When Mn incorporated on the Si sublattice (Mn(Si)) in 3C-silicon carbide [F-43m, #216] (net spin 4 μB at charge -1 and 5 μB at charge -2) is calculated with DD-r²SCAN (remark: such values missed their lab check), the relaxation energy (charge -1, from the geometry of charge -2) is 0.33 eV, the Huang Rhys factor (charge -1, from the geometry of charge -2) is 4.8, the effective phonon energy (charge -1, along the -1/-2 configuration coordinate) is 60 meV, the relaxation energy (charge -2, from the geometry of charge -1) is 0.36 eV, the Huang Rhys factor (charge -2, from the geometry of charge -1) is 5.1 and the effective phonon energy (charge -2, along the -1/-2 configuration coordinate) is 63 meV.
When interstitial N in HfZrO4 [Pc] (net spin 0 μB at charge +5 and 1 μB at charge +4, in a metastable form at charge +5) is calculated with hybrid DFT (HSE06) (remark: a lower electronic state was found; one charge is never the lowest (negative U); an unsure charge correction; a lower structure may be missing; such values missed their lab check), the relaxation energy (charge +5, from the geometry of charge +4) is 1.54 eV, the Huang Rhys factor (charge +5, from the geometry of charge +4) is 40, the effective phonon energy (charge +5, along the +5/+4 configuration coordinate) is 35 meV, the relaxation energy (charge +4, from the geometry of charge +5) is 1.60 eV, the Huang Rhys factor (charge +4, from the geometry of charge +5) is 40 and the effective phonon energy (charge +4, along the +5/+4 configuration coordinate) is 36 meV.
When S incorporated on the O sublattice neighboring a vacant Ga site (S(O)–Va(Ga)) in β-gallium(III) oxide (on the Ga site with 4 O neighbours at a mean 1.84 Å and the O site with 3 Ga neighbours at a mean 1.87 Å, net spin 0 μB at charge +3 and 1 μB at charge +2) is calculated with DD-r²SCAN (remark: it has rearranged away from the named sites; the same atoms are lower as another defect; one charge is never the lowest (negative U); from an extrapolated curve; such values missed their lab check), the relaxation energy (charge +2, from the geometry of charge +3) is 1.69 eV.
We ran hybrid DFT (HSE06) on Ni on Ti's site in rutile TiO2 [P42/mnm] (net spin 2 μB at charge +2 and 1 μB at charge +1) (remark: the same atoms are lower as another defect; the spin is unsure; one charge is never the lowest (negative U); depends on the cell's size; from an extrapolated curve; such values missed their lab check) and found that its relaxation energy (charge +2, from the geometry of charge +1) is 1.06 eV and its Huang Rhys factor (charge +2, from the geometry of charge +1) is 33.